DFT results

## Co6NiGe (#225), (110) surface plane
r²SCAN results
surface energy: 2.09 J/m^2

## As2TeSe2 (#166), (10-14) surface plane
r²SCAN+rVV10 results
surface energy: 0.29 J/m^2

## Sc2Au4ZnAl (P4/mmm), (312) surface
r²SCAN results
surface energy: 1.24 J/m^2

## FeTaO4 (#26), (100) surface plane
r²SCAN results
remark: perhaps lowered by a distortion
surface energy: 1.08 J/m^2

## CaMgAg2Bi2 (#11), (101) surface plane
r²SCAN+rVV10 results
surface energy: 0.71 J/m^2

## Pd2Te (Pnma), (010) surface
r²SCAN results
surface energy: 0.34 J/m^2

## KSnAs (#186), (0001) surface plane, terminated at a different atomic plane
r²SCAN+rVV10 results
remark: may be polar
surface energy: 0.75 J/m^2

## AsTeCl (#158), (0001) surface plane
r²SCAN+rVV10 results
surface energy: 0.22 J/m^2